DFT results

tetragonal BaSrTiHfO6 (I-4)
functional: SCAN
calculated E_g^dir: 3.051 eV